Relaxed structures from a DFT study of the reaction P2(g) → P2* (adsorption of a growth species) on clean GaAs(111)A-2×2

They can include metastable forms and reference structures, such as a clean host or a free molecule. Learned potentials proposed many of the starting structures, and made any amorphous part.

A slab (As48Ga45H9P2), relaxed in r2SCAN+rVV10 with the first 33 atoms held:
104
Lattice="13.834 0 0 6.917 11.9806 0 0 0 27.5" pbc="T T F"
H 6.917 0 6
H 3.458 1.997 6
H 10.375 1.997 6
H 13.834 3.994 6
H 3.459 5.99 6
H 10.376 5.99 6
H 6.917 7.987 6
H 10.376 9.984 6
H 17.293 9.984 6
As 0 0 7.53
As 6.917 0 7.53
As 3.458 1.997 7.53
As 10.375 1.997 7.53
As 6.917 3.994 7.53
As 13.834 3.994 7.53
As 3.459 5.99 7.53
As 10.376 5.99 7.53
As 6.917 7.987 7.53
As 13.834 7.987 7.53
As 10.376 9.984 7.53
As 17.293 9.984 7.53
Ga 2.306 0 8.345
Ga 9.223 0 8.345
Ga 5.764 1.997 8.345
Ga 12.681 1.997 8.345
Ga 2.306 3.994 8.345
Ga 9.223 3.994 8.345
Ga 5.764 5.99 8.345
Ga 12.681 5.99 8.345
Ga 9.223 7.987 8.345
Ga 16.14 7.987 8.345
Ga 5.764 9.984 8.345
Ga 12.681 9.984 8.345
As 2.358 0.004 10.796
As 9.224 0.002 10.763
As 5.726 1.952 10.788
As 12.653 2.052 10.797
As 9.279 3.999 10.797
As 16.139 3.999 10.767
As 12.649 5.943 10.801
As 5.745 6.034 10.795
As 9.228 7.99 10.768
As 16.191 7.988 10.794
As 5.748 9.923 10.784
As 12.65 10.029 10.795
Ga 8.05 2.018 11.538
Ga 18.479 11.968 11.523
Ga 14.977 1.986 11.565
Ga 4.628 3.997 11.568
Ga 8.068 5.98 11.576
Ga 14.973 6.009 11.567
Ga 11.548 7.986 11.582
Ga 8.066 10.002 11.569
Ga 14.974 9.97 11.559
Ga 4.61 0 11.722
Ga 4.612 7.98 11.714
Ga 11.524 3.997 11.751
As 8.04 1.991 13.984
As 15 2.024 14.021
As 4.606 3.997 14.02
As 8.096 6.016 14.031
As 14.988 5.985 14.021
As 11.503 7.965 14.036
As 8.085 9.973 14.026
As 14.99 10.003 14.01
As 18.46 11.927 13.964
As 4.615 7.969 14.129
As 11.519 11.978 14.141
As 11.513 3.981 14.185
Ga 0.015 0.01 14.792
Ga 10.341 1.891 14.766
Ga 6.931 4.02 14.809
Ga 13.825 7.998 14.797
Ga 6.933 0.008 14.912
Ga 3.455 2.027 14.929
Ga 13.858 4.001 14.936
Ga 17.275 5.965 14.93
Ga 6.941 7.992 14.93
Ga 10.373 9.955 14.937
Ga 17.284 9.983 14.892
Ga 10.353 6.001 15.021
As 10.351 2.099 17.22
As 6.918 4.065 17.276
As 13.846 8.03 17.296
As 6.955 11.978 17.302
Ga 2.531 0.052 17.447
As 7.201 0.09 17.401
As 3.307 2.31 17.41
As 14.162 4.075 17.422
As 17.135 5.812 17.421
Ga 5.664 6.178 17.449
As 7.203 8.02 17.418
Ga 16.317 8.061 17.432
As 10.262 9.787 17.431
Ga 19.499 9.849 17.438
As 17.153 10.305 17.363
Ga 5.677 1.949 17.476
Ga 12.742 2.157 17.465
Ga 12.57 5.886 17.49
As 10.235 6.365 17.469
Ga 12.631 10.178 17.456
Ga 9.323 4.18 18.029
P 9.469 1.235 19.259
P 9.009 3.03 20.097

A slab (As48Ga45H9P2), relaxed in r2SCAN+rVV10 with the first 33 atoms held:
104
Lattice="13.834 0 0 6.917 11.9806 0 0 0 27.5" pbc="T T F"
H 6.917 0 6
H 3.458 1.997 6
H 10.375 1.997 6
H 13.834 3.994 6
H 3.459 5.99 6
H 10.376 5.99 6
H 6.917 7.987 6
H 10.376 9.984 6
H 17.293 9.984 6
As 0 0 7.53
As 6.917 0 7.53
As 3.458 1.997 7.53
As 10.375 1.997 7.53
As 6.917 3.994 7.53
As 13.834 3.994 7.53
As 3.459 5.99 7.53
As 10.376 5.99 7.53
As 6.917 7.987 7.53
As 13.834 7.987 7.53
As 10.376 9.984 7.53
As 17.293 9.984 7.53
Ga 2.306 0 8.345
Ga 9.223 0 8.345
Ga 5.764 1.997 8.345
Ga 12.681 1.997 8.345
Ga 2.306 3.994 8.345
Ga 9.223 3.994 8.345
Ga 5.764 5.99 8.345
Ga 12.681 5.99 8.345
Ga 9.223 7.987 8.345
Ga 16.14 7.987 8.345
Ga 5.764 9.984 8.345
Ga 12.681 9.984 8.345
As 5.739 1.95 10.797
As 12.652 2.041 10.794
As 9.277 3.995 10.793
As 16.135 3.994 10.764
As 12.653 5.946 10.794
As 5.734 6.037 10.792
As 9.22 7.988 10.769
As 16.198 7.997 10.788
As 19.571 9.942 10.799
As 12.655 10.027 10.795
As 9.281 11.976 10.79
As 16.137 11.979 10.771
Ga 14.981 6.02 11.546
Ga 11.544 0.002 11.574
Ga 1.144 1.971 11.554
Ga 8.064 2.015 11.566
Ga 4.626 3.993 11.559
Ga 8.056 5.973 11.56
Ga 11.545 7.986 11.57
Ga 8.06 10.002 11.572
Ga 14.974 9.965 11.574
Ga 11.528 3.992 11.718
Ga 4.613 7.989 11.721
Ga 11.531 11.978 11.72
As 11.506 0.002 14.035
As 1.158 1.999 14
As 8.08 1.986 14.024
As 4.586 3.992 14.01
As 8.072 5.999 14.011
As 15.001 5.994 13.989
As 11.507 7.982 14.024
As 8.074 9.977 14.028
As 14.986 9.984 14.032
As 11.539 3.998 14.134
As 4.613 7.99 14.138
As 11.529 11.977 14.137
Ga 13.825 0.005 14.818
Ga 6.904 3.993 14.787
Ga 13.822 7.97 14.82
Ga 3.439 2.011 14.912
Ga 10.373 1.993 14.934
Ga 13.879 4.009 14.874
Ga 10.358 6 14.921
Ga 17.276 5.972 14.916
Ga 6.943 7.985 14.921
Ga 10.363 9.96 14.931
Ga 17.274 9.999 14.934
Ga 13.859 11.978 14.923
As 6.88 3.984 17.286
As 14.209 3.974 17.298
As 13.816 7.945 17.327
As 20.732 11.97 17.323
Ga 5.655 1.826 17.435
As 10.214 1.751 17.439
As 3.292 2.233 17.397
Ga 9.348 3.992 17.433
As 17.139 5.732 17.404
Ga 5.663 6.146 17.434
As 10.203 6.225 17.392
As 7.209 7.976 17.41
As 10.234 9.726 17.419
As 17.139 10.219 17.422
Ga 9.379 11.965 17.449
As 14.124 11.979 17.41
Ga 16.296 7.973 17.456
Ga 5.669 9.812 17.454
Ga 12.603 10.114 17.453
Ga 12.623 2.169 17.562
Ga 12.572 5.771 17.585
P 12.452 4.589 19.956
P 11.776 2.789 20.174

A slab (As48Ga45H9P2), relaxed in r2SCAN+rVV10 with the first 33 atoms held:
104
Lattice="13.834 0 0 6.917 11.9806 0 0 0 27.5" pbc="T T F"
H 6.917 0 6
H 3.458 1.997 6
H 10.375 1.997 6
H 13.834 3.994 6
H 3.459 5.99 6
H 10.376 5.99 6
H 6.917 7.987 6
H 10.376 9.984 6
H 17.293 9.984 6
As 0 0 7.53
As 6.917 0 7.53
As 3.458 1.997 7.53
As 10.375 1.997 7.53
As 6.917 3.994 7.53
As 13.834 3.994 7.53
As 3.459 5.99 7.53
As 10.376 5.99 7.53
As 6.917 7.987 7.53
As 13.834 7.987 7.53
As 10.376 9.984 7.53
As 17.293 9.984 7.53
Ga 2.306 0 8.345
Ga 9.223 0 8.345
Ga 5.764 1.997 8.345
Ga 12.681 1.997 8.345
Ga 2.306 3.994 8.345
Ga 9.223 3.994 8.345
Ga 5.764 5.99 8.345
Ga 12.681 5.99 8.345
Ga 9.223 7.987 8.345
Ga 16.14 7.987 8.345
Ga 5.764 9.984 8.345
Ga 12.681 9.984 8.345
As 2.359 0 10.795
As 9.223 0.001 10.766
As 5.736 1.952 10.794
As 12.654 2.044 10.795
As 9.276 3.994 10.796
As 16.138 3.994 10.766
As 12.653 5.944 10.794
As 5.738 6.037 10.795
As 9.223 7.987 10.766
As 16.193 7.987 10.796
As 5.737 9.937 10.794
As 12.656 10.034 10.791
Ga 11.548 0 11.564
Ga 1.143 1.981 11.563
Ga 8.06 2.013 11.565
Ga 4.629 3.995 11.563
Ga 8.061 5.974 11.569
Ga 14.976 6.006 11.564
Ga 11.549 7.991 11.558
Ga 8.06 9.998 11.564
Ga 14.978 9.969 11.563
Ga 4.612 0.001 11.72
Ga 11.528 3.994 11.723
Ga 4.612 7.986 11.721
As 11.511 0.006 14.017
As 1.16 2.008 14.017
As 8.076 1.985 14.018
As 4.596 3.996 14.015
As 8.084 6.001 14.021
As 14.993 5.976 14.018
As 11.515 7.991 14.007
As 8.077 9.966 14.018
As 14.996 9.998 14.017
As 4.613 0.002 14.138
As 11.533 4.004 14.142
As 4.614 7.987 14.139
Ga 6.917 3.994 14.796
Ga 13.832 7.989 14.79
Ga 6.916 11.976 14.789
Ga 6.943 0 14.928
Ga 3.447 2.019 14.921
Ga 10.363 1.994 14.915
Ga 13.862 3.99 14.931
Ga 10.372 6.019 14.931
Ga 17.279 5.971 14.922
Ga 6.943 7.979 14.929
Ga 10.366 9.963 14.917
Ga 17.284 10.006 14.92
As 6.877 3.976 17.278
As 13.832 7.987 17.288
As 6.914 11.965 17.289
As 10.228 1.735 17.4
As 3.298 2.243 17.409
As 14.12 3.983 17.423
As 17.129 5.742 17.409
Ga 12.596 5.833 17.442
As 10.251 6.271 17.393
As 7.202 7.97 17.421
Ga 16.312 7.994 17.435
As 10.223 9.724 17.404
Ga 5.672 9.815 17.442
Ga 12.586 10.129 17.438
As 17.149 10.241 17.408
Ga 9.397 11.973 17.433
As 14.116 11.977 17.419
Ga 5.654 1.825 17.45
Ga 12.599 2.129 17.45
Ga 5.659 6.132 17.454
Ga 9.348 4.031 17.689
P 9.952 2.954 20.149
P 8.861 4.556 20.2

A slab (As48Ga45H9P2), relaxed in r2SCAN+rVV10 with the first 33 atoms held:
104
Lattice="13.834 0 0 6.917 11.9806 0 0 0 27.5" pbc="T T F"
H 6.917 0 6
H 3.458 1.997 6
H 10.375 1.997 6
H 13.834 3.994 6
H 3.459 5.99 6
H 10.376 5.99 6
H 6.917 7.987 6
H 10.376 9.984 6
H 17.293 9.984 6
As 0 0 7.53
As 6.917 0 7.53
As 3.458 1.997 7.53
As 10.375 1.997 7.53
As 6.917 3.994 7.53
As 13.834 3.994 7.53
As 3.459 5.99 7.53
As 10.376 5.99 7.53
As 6.917 7.987 7.53
As 13.834 7.987 7.53
As 10.376 9.984 7.53
As 17.293 9.984 7.53
Ga 2.306 0 8.345
Ga 9.223 0 8.345
Ga 5.764 1.997 8.345
Ga 12.681 1.997 8.345
Ga 2.306 3.994 8.345
Ga 9.223 3.994 8.345
Ga 5.764 5.99 8.345
Ga 12.681 5.99 8.345
Ga 9.223 7.987 8.345
Ga 16.14 7.987 8.345
Ga 5.764 9.984 8.345
Ga 12.681 9.984 8.345
As 2.358 0.001 10.796
As 9.224 0.001 10.765
As 5.736 1.951 10.795
As 12.653 2.045 10.794
As 9.276 3.994 10.795
As 16.139 3.995 10.768
As 12.653 5.943 10.794
As 5.737 6.036 10.795
As 9.224 7.988 10.765
As 16.192 7.988 10.796
As 5.737 9.935 10.792
As 12.655 10.033 10.792
Ga 8.06 2.012 11.564
Ga 14.976 1.982 11.566
Ga 4.63 3.994 11.566
Ga 8.061 5.975 11.563
Ga 14.975 6.006 11.566
Ga 11.55 7.989 11.56
Ga 8.059 9.999 11.564
Ga 14.977 9.97 11.564
Ga 18.467 11.978 11.56
Ga 4.611 0 11.72
Ga 11.527 3.993 11.725
Ga 4.611 7.986 11.72
As 11.514 0.001 14.008
As 8.089 1.979 14.017
As 14.991 2.012 14.02
As 4.601 3.994 14.023
As 8.089 6.01 14.017
As 14.991 5.976 14.021
As 11.514 7.987 14.008
As 8.076 9.968 14.018
As 14.993 10.001 14.018
As 4.611 0.001 14.138
As 11.53 3.993 14.142
As 4.611 7.987 14.138
Ga 6.937 3.995 14.77
Ga 13.831 7.99 14.791
Ga 6.914 11.978 14.791
Ga 6.94 0.004 14.929
Ga 3.444 2.016 14.922
Ga 10.374 1.975 14.933
Ga 13.854 3.994 14.937
Ga 10.375 6.011 14.932
Ga 17.278 5.971 14.923
Ga 6.939 7.984 14.929
Ga 10.365 9.96 14.918
Ga 17.282 10.008 14.917
As 13.819 -0.001 17.29
As 6.882 3.997 17.27
As 13.819 7.995 17.29
As 7.19 0.01 17.423
As 10.213 1.71 17.393
Ga 12.566 2.142 17.447
As 3.284 2.247 17.41
As 14.092 3.997 17.429
As 17.117 5.743 17.411
Ga 12.567 5.85 17.447
As 10.214 6.277 17.391
As 7.189 7.984 17.423
Ga 16.298 7.995 17.435
As 10.217 9.728 17.404
Ga 19.495 9.832 17.44
Ga 12.578 10.14 17.44
As 17.135 10.242 17.403
Ga 9.381 11.974 17.434
Ga 5.64 1.837 17.455
Ga 5.64 6.154 17.457
Ga 9.423 3.992 17.676
P 7.777 3.98 20.081
P 9.708 4.022 20.222

A slab (As48Ga45H9P2), relaxed in r2SCAN+rVV10 with the first 33 atoms held:
104
Lattice="13.834 0 0 6.917 11.9806 0 0 0 27.5" pbc="T T F"
H 6.917 0 6
H 3.458 1.997 6
H 10.375 1.997 6
H 13.834 3.994 6
H 3.459 5.99 6
H 10.376 5.99 6
H 6.917 7.987 6
H 10.376 9.984 6
H 17.293 9.984 6
As 0 0 7.53
As 6.917 0 7.53
As 3.458 1.997 7.53
As 10.375 1.997 7.53
As 6.917 3.994 7.53
As 13.834 3.994 7.53
As 3.459 5.99 7.53
As 10.376 5.99 7.53
As 6.917 7.987 7.53
As 13.834 7.987 7.53
As 10.376 9.984 7.53
As 17.293 9.984 7.53
Ga 2.306 0 8.345
Ga 9.223 0 8.345
Ga 5.764 1.997 8.345
Ga 12.681 1.997 8.345
Ga 2.306 3.994 8.345
Ga 9.223 3.994 8.345
Ga 5.764 5.99 8.345
Ga 12.681 5.99 8.345
Ga 9.223 7.987 8.345
Ga 16.14 7.987 8.345
Ga 5.764 9.984 8.345
Ga 12.681 9.984 8.345
As 2.356 0.002 10.793
As 9.224 0 10.764
As 5.734 1.952 10.793
As 12.662 2.045 10.802
As 9.278 3.993 10.793
As 16.138 3.993 10.766
As 12.651 5.943 10.799
As 5.739 6.035 10.795
As 9.224 7.995 10.763
As 16.197 7.978 10.788
As 19.568 9.941 10.797
As 12.656 10.034 10.793
Ga 14.985 9.958 11.547
Ga 11.547 0.007 11.569
Ga 1.151 1.981 11.583
Ga 8.059 2.012 11.558
Ga 4.626 3.993 11.567
Ga 8.067 5.98 11.554
Ga 14.975 6.003 11.566
Ga 11.549 7.992 11.562
Ga 8.058 10.005 11.566
Ga 4.605 0.002 11.719
Ga 11.525 3.989 11.731
Ga 4.613 7.986 11.719
As 11.517 0.006 14.03
As 1.191 2.012 14.042
As 8.053 1.974 14.007
As 4.592 3.995 14.019
As 8.089 6.014 14
As 14.99 5.97 14.019
As 11.517 7.999 14.014
As 8.071 9.977 14.019
As 15.006 9.987 13.989
As 4.595 0.003 14.132
As 4.611 7.985 14.136
As 11.523 3.99 14.159
Ga 0.009 0.014 14.809
Ga 6.918 4.007 14.763
Ga 13.842 7.988 14.785
Ga 10.33 1.97 14.914
Ga 13.861 3.981 14.934
Ga 10.37 6.026 14.921
Ga 17.277 5.97 14.928
Ga 6.942 7.987 14.917
Ga 10.356 9.969 14.928
Ga 17.283 10.005 14.919
Ga 13.837 11.949 14.888
Ga 3.482 2.023 14.988
As 6.931 4.048 17.228
As 0.022 0.018 17.31
As 13.85 7.996 17.282
As 14.173 11.907 17.324
As 14.137 3.986 17.421
Ga 12.626 5.844 17.44
As 17.145 5.766 17.418
Ga 5.673 6.173 17.437
As 10.273 6.296 17.406
As 7.226 7.995 17.403
Ga 16.329 8.02 17.438
Ga 5.702 9.842 17.438
As 10.222 9.751 17.416
Ga 12.59 10.131 17.415
As 17.174 10.265 17.405
Ga 2.522 0.037 17.471
As 10.205 1.814 17.463
Ga 12.599 2.148 17.488
As 3.415 2.256 17.476
Ga 9.384 4.082 17.456
Ga 5.81 1.85 17.653
P 7.035 1.998 20.068
P 8.952 1.861 20.163

A slab (As48Ga45H9P2), relaxed in r2SCAN+rVV10 with the first 33 atoms held:
104
Lattice="13.834 0 0 6.917 11.9806 0 0 0 27.5" pbc="T T F"
H 6.917 0 6
H 3.458 1.997 6
H 10.375 1.997 6
H 13.834 3.994 6
H 3.459 5.99 6
H 10.376 5.99 6
H 6.917 7.987 6
H 10.376 9.984 6
H 17.293 9.984 6
As 0 0 7.53
As 6.917 0 7.53
As 3.458 1.997 7.53
As 10.375 1.997 7.53
As 6.917 3.994 7.53
As 13.834 3.994 7.53
As 3.459 5.99 7.53
As 10.376 5.99 7.53
As 6.917 7.987 7.53
As 13.834 7.987 7.53
As 10.376 9.984 7.53
As 17.293 9.984 7.53
Ga 2.306 0 8.345
Ga 9.223 0 8.345
Ga 5.764 1.997 8.345
Ga 12.681 1.997 8.345
Ga 2.306 3.994 8.345
Ga 9.223 3.994 8.345
Ga 5.764 5.99 8.345
Ga 12.681 5.99 8.345
Ga 9.223 7.987 8.345
Ga 16.14 7.987 8.345
Ga 5.764 9.984 8.345
Ga 12.681 9.984 8.345
As 2.364 0.012 10.805
As 5.727 1.946 10.789
As 12.666 2.052 10.811
As 9.285 4 10.789
As 16.114 3.996 10.758
As 12.641 5.946 10.805
As 5.747 6.021 10.792
As 9.233 8.011 10.758
As 16.194 7.975 10.789
As 5.747 9.931 10.789
As 12.641 10.025 10.811
As 16.145 11.971 10.759
Ga 8.061 2.011 11.516
Ga 4.595 3.984 11.535
Ga 8.086 6 11.536
Ga 14.972 9.954 11.541
Ga 18.479 11.978 11.541
Ga 1.155 1.984 11.612
Ga 14.961 6.007 11.573
Ga 11.539 7.979 11.612
Ga 8.068 10.014 11.573
Ga 4.62 7.973 11.697
Ga 4.611 0.004 11.753
Ga 11.525 3.996 11.753
As 8.061 2.012 13.953
As 4.54 3.981 13.973
As 8.116 6.047 13.973
As 14.969 5.976 14.03
As 8.092 9.992 14.03
As 15.007 9.965 13.989
As 18.452 11.954 13.989
As 1.217 2.023 14.083
As 11.474 7.945 14.083
As 4.63 7.955 14.108
As 4.613 0.01 14.19
As 11.518 3.997 14.189
Ga 6.878 4.062 14.603
Ga 0.018 0.024 14.807
Ga 10.346 1.938 14.813
Ga 13.805 7.984 14.807
Ga 13.9 11.977 14.813
Ga 17.261 5.965 14.911
Ga 6.955 8.002 14.912
Ga 17.302 9.966 14.856
Ga 13.852 3.982 14.961
Ga 10.376 9.962 14.961
Ga 3.511 2.037 15.09
Ga 10.314 5.965 15.09
As 6.782 4.227 16.977
As 6.976 0.151 17.293
As 10.215 2.022 17.293
Ga 5.594 6.286 17.347
As 13.814 7.932 17.319
As 17.134 10.258 17.317
As 6.974 11.971 17.319
As 17.099 5.795 17.403
Ga 16.283 8.025 17.421
As 7.184 8.057 17.403
Ga 19.494 9.88 17.42
Ga 12.635 2.059 17.499
As 14.057 3.991 17.456
As 10.266 9.789 17.456
Ga 12.651 10.054 17.499
Ga 2.591 0.087 17.552
As 3.408 2.327 17.586
Ga 12.463 5.786 17.552
As 10.115 6.199 17.586
Ga 5.869 2.238 18.05
Ga 8.961 4.024 18.051
P 8.808 0.717 18.74
P 7.795 2.471 19.616

A slab (As48Ga45H9P2), relaxed in r2SCAN+rVV10 with the first 33 atoms held:
104
Lattice="13.834 0 0 6.917 11.9806 0 0 0 27.5" pbc="T T F"
H 6.917 0 6
H 3.458 1.997 6
H 10.375 1.997 6
H 13.834 3.994 6
H 3.459 5.99 6
H 10.376 5.99 6
H 6.917 7.987 6
H 10.376 9.984 6
H 17.293 9.984 6
As 0 0 7.53
As 6.917 0 7.53
As 3.458 1.997 7.53
As 10.375 1.997 7.53
As 6.917 3.994 7.53
As 13.834 3.994 7.53
As 3.459 5.99 7.53
As 10.376 5.99 7.53
As 6.917 7.987 7.53
As 13.834 7.987 7.53
As 10.376 9.984 7.53
As 17.293 9.984 7.53
Ga 2.306 0 8.345
Ga 9.223 0 8.345
Ga 5.764 1.997 8.345
Ga 12.681 1.997 8.345
Ga 2.306 3.994 8.345
Ga 9.223 3.994 8.345
Ga 5.764 5.99 8.345
Ga 12.681 5.99 8.345
Ga 9.223 7.987 8.345
Ga 16.14 7.987 8.345
Ga 5.764 9.984 8.345
Ga 12.681 9.984 8.345
As 9.223 0.003 10.773
As 5.754 1.949 10.805
As 12.652 2.038 10.798
As 2.304 3.99 10.761
As 9.273 3.989 10.798
As 12.652 5.942 10.79
As 5.736 6.035 10.791
As 9.219 7.985 10.761
As 16.196 7.991 10.789
As 12.656 10.034 10.789
As 19.56 9.952 10.804
As 9.276 11.979 10.791
Ga 14.98 6.01 11.544
Ga 11.548 7.991 11.544
Ga 11.534 0.013 11.607
Ga 1.142 1.977 11.561
Ga 8.078 2.009 11.609
Ga 4.629 3.987 11.554
Ga 8.058 5.971 11.561
Ga 8.055 9.997 11.553
Ga 14.978 9.969 11.563
Ga 4.61 0.002 11.715
Ga 11.525 3.987 11.715
Ga 4.614 7.987 11.715
As 1.156 2.003 14.011
As 4.596 3.983 14
As 8.073 5.997 14.011
As 15.003 5.983 13.988
As 11.513 7.998 13.989
As 8.068 9.966 14
As 14.994 9.998 14.016
As 4.61 0.005 14.132
As 11.487 0.043 14.08
As 8.128 1.984 14.083
As 11.553 4.036 14.134
As 4.616 7.988 14.131
Ga 6.913 3.985 14.787
Ga 13.831 7.982 14.768
Ga 6.911 11.973 14.786
Ga 3.439 2.015 14.921
Ga 13.877 4.003 14.897
Ga 3.449 5.961 14.897
Ga 10.362 6.032 14.896
Ga 6.943 7.979 14.92
Ga 10.354 9.961 14.897
Ga 17.279 9.995 14.925
Ga 13.851 11.974 14.926
Ga 10.426 2.079 15.073
As 6.863 3.989 17.26
As 13.812 7.956 17.268
As 6.932 11.936 17.258
As 3.276 2.2 17.41
As 14.12 4.008 17.356
As 3.27 5.639 17.378
Ga 12.585 5.823 17.436
Ga 5.616 6.113 17.426
As 10.245 6.248 17.355
As 7.183 7.931 17.41
Ga 16.278 7.873 17.424
As 10.158 9.649 17.378
Ga 12.507 10.05 17.424
As 17.148 10.095 17.418
Ga 9.397 11.917 17.426
As 14.002 11.912 17.419
As 9.868 1.121 17.511
Ga 5.64 1.845 17.462
Ga 5.694 9.801 17.461
Ga 12.712 2.12 17.736
Ga 9.306 4.092 17.745
P 11.285 1.391 19.373
P 9.386 2.484 19.371

A slab (As48Ga45H9P2), relaxed in r2SCAN+rVV10 with the first 33 atoms held:
104
Lattice="13.834 0 0 6.917 11.9806 0 0 0 27.5" pbc="T T F"
H 6.917 0 6
H 3.458 1.997 6
H 10.375 1.997 6
H 13.834 3.994 6
H 3.459 5.99 6
H 10.376 5.99 6
H 6.917 7.987 6
H 10.376 9.984 6
H 17.293 9.984 6
As 0 0 7.53
As 6.917 0 7.53
As 3.458 1.997 7.53
As 10.375 1.997 7.53
As 6.917 3.994 7.53
As 13.834 3.994 7.53
As 3.459 5.99 7.53
As 10.376 5.99 7.53
As 6.917 7.987 7.53
As 13.834 7.987 7.53
As 10.376 9.984 7.53
As 17.293 9.984 7.53
Ga 2.306 0 8.345
Ga 9.223 0 8.345
Ga 5.764 1.997 8.345
Ga 12.681 1.997 8.345
Ga 2.306 3.994 8.345
Ga 9.223 3.994 8.345
Ga 5.764 5.99 8.345
Ga 12.681 5.99 8.345
Ga 9.223 7.987 8.345
Ga 16.14 7.987 8.345
Ga 5.764 9.984 8.345
Ga 12.681 9.984 8.345
As 2.359 0.001 10.795
As 9.222 0.001 10.766
As 5.736 1.951 10.794
As 12.655 2.045 10.793
As 2.305 3.995 10.768
As 9.277 3.995 10.794
As 12.654 5.945 10.794
As 5.738 6.036 10.794
As 9.222 7.988 10.767
As 16.194 7.987 10.794
As 5.737 9.937 10.794
As 12.653 10.031 10.794
Ga 11.549 0 11.561
Ga 1.143 1.981 11.565
Ga 8.059 2.015 11.562
Ga 4.63 3.994 11.566
Ga 8.06 5.974 11.566
Ga 14.977 6.008 11.566
Ga 11.547 7.987 11.565
Ga 8.06 10.001 11.566
Ga 14.976 9.966 11.562
Ga 4.611 0 11.72
Ga 11.529 3.995 11.72
Ga 4.612 7.986 11.719
As 11.515 0 14.012
As 1.161 2.01 14.019
As 8.076 1.986 14.014
As 4.596 3.995 14.02
As 8.077 6.004 14.02
As 14.994 5.978 14.019
As 11.513 7.988 14.019
As 8.077 9.972 14.019
As 14.993 9.996 14.013
As 4.61 0 14.137
As 11.53 3.997 14.136
As 4.613 7.985 14.136
Ga 0 0.001 14.799
Ga 6.917 3.994 14.801
Ga 13.834 7.988 14.799
Ga 6.941 0.001 14.917
Ga 3.447 2.018 14.927
Ga 10.364 1.977 14.913
Ga 13.859 3.994 14.927
Ga 3.446 5.971 14.928
Ga 10.363 6.011 14.926
Ga 6.941 7.988 14.928
Ga 10.364 9.963 14.927
Ga 17.282 10.002 14.914
As 13.833 0.002 17.3
As 6.914 3.998 17.302
As 13.833 7.989 17.299
Ga 2.485 0.002 17.445
As 7.206 0.002 17.405
Ga 5.676 1.847 17.448
As 10.23 1.75 17.4
As 3.313 2.251 17.413
Ga 9.395 3.997 17.447
As 14.124 3.995 17.414
As 17.143 5.744 17.415
Ga 12.59 5.836 17.445
Ga 5.673 6.149 17.446
As 10.228 6.244 17.413
As 7.206 7.992 17.415
Ga 16.316 7.993 17.447
As 10.229 9.734 17.414
Ga 19.507 9.833 17.448
Ga 12.593 10.135 17.449
As 17.145 10.242 17.396
Ga 12.595 2.148 17.45
P 8.84 0.759 20.382
P 16.674 11.137 20.815
